{"compound": "a-In-Ga-O (cation ratio In:Ga = 1:5)", "system": "Ga atom (bonded to 5 O; to 4 O without the defect; 3.12 Å from the defect) at an O vacancy (charge +2; the missing O was bonded to 3 Ga; nearest metals Ga at 1.6 Å, Ga at 2.4 Å, Ga at 3.1 Å, In at 3.3 Å and Ga at 3.6 Å)", "method": "r²SCAN", "remark": "not checked against measurements; a learned potential made the glass; includes a lasting rearrangement of the glass; without the cell's charged background, about 0.2 eV higher per unit of positive charge; with the core hole its sign may differ", "initial-state contribution to the Ga 1s binding energy shift from the average over Ga atoms in the defect-free film [eV]": 0.37, "Ga 1s BE shift (initial state only, same atom, defective minus pristine) [eV]": 0.32}